| Formula | System | Functional | Remark | Mean Born effective charge of Mg [e] | Mean Born effective charge of Hf [e] | Mean Born effective charge of Zr [e] | Mean Born effective charge of O [e] |
|---|---|---|---|---|---|---|---|
| Mg-substituted m-phase Hf0.5Zr0.5O2 (P21/c) with a Mg cation fraction of 3.12% and a compensating O-vacancy fraction of 1.56% | epitaxial constraint: polar phase (111), biaxial strain 0%, orientation of lowest energy for this phase, 1 SQS, Zr16Hf15MgO63 | r2SCAN+rVV10 | the monoclinic phase is strongly distorted | 2.29 | 5.20 | 5.28 | -2.62 |